Calculated properties

Calculations on CuMnSb (copper manganese antimonide) [I-4m2] (ε_biax = -1% in the (100) plane) with rev-vdW-DF2 (remark: doubtful: the average over energy may be far from the value at the Fermi level itself, and can even change the other way) yield a near-Fermi-level density of states (DOS, window half-width ≈ 0.4 eV) of 0.427 states/eV per atom.
With DFT (PBE), we obtain for HfVO4 (hafnium vanadium oxide) [Pc] a ΔH_f of -2.95 eV atom⁻¹.
With RPBE, we obtain for SiSn [I-4m2] (remark: doubtful: it includes the strain energy of another functional's geometry) a ΔH_f of 0.44 eV atom⁻¹.
With PET-OMat-S (machine-learned potential), we obtain for WCrB8 [C2/m] a G_VRH of 217.5 GPa, a Young's modulus (Voigt–Reuss–Hill average) of 511.2 GPa, a Poisson's ratio from the Hill-averaged bulk and shear moduli of 0.175, an isotropic aggregate V_P of 9.117 km s⁻¹, a polycrystalline transverse sound velocity of 5.722 km s⁻¹ and an elastic Debye temperature θ_D of 935.7 K.
Calculations on BaTe (barium telluride) [Fm-3m] (constrained to the BaSe lattice) with r2SCAN meta-GGA yield a theoretical bandgap energy of 1.57 eV.
Calculations on YPbPI2 [P-6m2] (under an applied pressure of 2 GPa) with PBE+D3(BJ) yield a cell volume per atom of 37.8 Å³ per atom.
With DFT (PBE), we obtain for Sc2CN [R-3m] an incompressibility of 173 GPa.
Calculations on In3GaAs3P [Amm2] with DFT (PBEsol) yield a cell volume per atom of 26.1 Å³ per atom.
With HSEsol, we obtain for a two-dimensional crystal of TlI (thallium iodide) an ionisation energy of 5.62 eV.
Calculations on YAl4N5 (yttrium aluminum nitride) [R-3m] with SevenNet-0 (machine-learned potential) (remark: without LO-TO splitting) yield a maximum zone-center phonon frequency (no LO-TO splitting) of 740 cm-1.
Calculations on intermetallic LiPrTl2 [R-3m] (ε_biax = -1.2% in the (10-10) plane) with DFT (PBE) yield a near-Fermi-level density of states (DOS, window half-width ≈ 0.4 eV) of 1.627 states/eV per atom, a largest atomic spin magnetic moment of 2.142 Bohr magnetons, a strain energy per atom of 22.80 meV per atom and an average in-plane normal stress (+ tensile, − compressive) of -0.634 GPa.
With PBE+D3(BJ), we obtain for NbW3S7Se [Pm] (uniaxial strain ∥ [010]: -1.5%) a theoretical bandgap energy of 0.00 eV.
Experiment gives unstrained LiCl (NaCl structure, Fm-3m) a band gap of 9.5 eV (approximate value). With r2SCAN meta-GGA, we obtain for B1 LiCl (ε_biax = -1% in the (001) plane) a theoretical bandgap energy of 7.52 eV.
Calculations on CuInGeS4 [I-4] with DFT (PBEsol) yield a directionally averaged hole effective mass (harmonic mean) of 0.479 m0.
With DFT (PBEsol), we obtain for GaAl5P6 (gallium aluminum phosphide) [Cm] a theoretical bandgap energy of 1.45 eV.
Calculations on CdZn5O6 [Cm] with AM05 yield a directionally averaged hole effective mass (harmonic mean) of 0.388 m0.